Calculated properties

C5H5Br5 [P21/c, #14] by rVV10 -> lowest zone-center optical phonon frequency (negative if imaginary) 24.41 cm⁻¹
Ni2Se3 [R-3, #148] by MS-PBEl (remark: doubtful: it includes the strain energy of another functional's geometry) -> E_form -0.22 eV atom⁻¹
SeTeV [P3m1, #156] by r2SCAN+rVV10 -> net magnetization 0.40 μB/atom
NbRe2S4Se2 [P3m1, #156] by r2SCAN+D3(BJ) -> density 6.932 g/cm3, average nearest-neighbor distance 2.454 Å, a 3.330 Å, lattice constant c 18.75 Å, mean bond length between the Re site and its 6 nearest neighbours 2.397 Å
AsBa2Cu2P [P-6m2, #187], under biaxial strain of +3% in the (10-10) plane by SCAN+rVV10 -> density of states N(E) averaged over approximately E_F ± 0.2 eV 0.134 states/eV per atom
Ag2Ca3Co2N2Sr [Fmmm, #69] by OFR2 -> theoretical band-gap energy 0.00 eV
MgTi3Ir4 [R-3m] by WC -> density of states N(E) averaged over approximately E_F ± 0.2 eV 1.188 states/eV per atom
Cu2HgO4Si [Pmn21, #31], uniaxial strain ∥ [010]: -2.25%, transverse dimensions constant by optB88-vdW -> E(ε) − E(0) 2.157 meV atom⁻¹, σ (uniaxial, tension positive) -2.436 GPa